First-principles data

Within r2SCAN and r2SCAN+rVV10, cinnabar (mercury(II) sulfide) in P3_221, #154 is found to have an ordinary refractive index of 2.659 and an index of refraction for c-polarized light of 2.965. In experiments on it, the refractive index is 2.854 (cinnabar, at 589 nm, in the basal plane, 293 K) and the refractive index is 3.256 (cinnabar, at 598.5 nm, along c).

AgCu2PS4 in I-42m was studied in DFT (r2SCAN), where its ordinary refractive index equals 2.832 and its index of refraction for c-polarized light equals 2.831.

Within DFT (r2SCAN), selenious anhydride (SeO2) in P2_12_12_1, #19 is found to have a refractive index for light polarized along the a axis of 2.073, a refractive index n_b (E ∥ b) of 1.824 and an index of refraction for c-polarized light of 2.113. Experiment gives SeO2 (P42/mbc) a refractive index of 1.76 (at 589 nm, in the basal plane) and a refractive index of 1.76 (at 589 nm).

Within DFT (r2SCAN), MgS2Zn in P-4m2, #115 is found to have an ordinary refractive index of 2.139 and an index of refraction for c-polarized light of 2.109.

MgZnSeS in P3m1 was studied in DFT (r2SCAN), where its ordinary refractive index equals 2.206 and its index of refraction for c-polarized light equals 2.212.

Within DFT (r2SCAN), AsBaCuS4 in I-4, #82 is found to have an ordinary refractive index of 2.586 and an index of refraction for c-polarized light of 2.401.

Within DFT (r2SCAN), Ag2SSe3SiSr in P1, #1 is found to have a RI for light linearly polarised in the direction θ = 53° (from z), φ = 146° (from x) of 2.416, a RI for light linearly polarised in the direction θ = 37° (from z), φ = −29° (from x) of 2.589 and a RI for light linearly polarised in the direction θ = 88° (from z), φ = −122° (from x) of 2.678.

As4CdGa4Se in R3m, #160 was studied in DFT (r2SCAN), where its ordinary refractive index equals 3.313 and its index of refraction for c-polarized light equals 3.278.

keatite (SiO2) in P43212 was studied in DFT (r2SCAN), where its ordinary refractive index equals 1.511 and its index of refraction for c-polarized light equals 1.502. When SiO2 (quartz, P3121) is measured, the refractive index is 1.553 (at 589 nm, along c, synthetic). When SiO2 (α-cristobalite) is measured, the refractive index is 1.487 (at 589 nm, in the basal plane, pure synthetic).

Within r2SCAN and r2SCAN+rVV10, Ge4S3Se in Pm, #6 is found to have a RI for light linearly polarised in the direction θ = 1° (from z), φ = 0° (from x) of 2.482, a RI for light linearly polarised in the direction θ = 89° (from z), φ = 180° (from x) of 3.675 and a refractive index n_b (E ∥ b) of 4.169.

BaMgO7Te2 in Ama2, #40 was studied in DFT (r2SCAN), where its refractive index for light polarized along the a axis equals 1.935, its refractive index n_b (E ∥ b) equals 1.843 and its index of refraction for c-polarized light equals 2.035.

Within DFT (r2SCAN), MgCdTe2 in Pmn21 is found to have a refractive index for light polarized along the a axis of 2.449, a refractive index n_b (E ∥ b) of 2.435 and an index of refraction for c-polarized light of 2.458.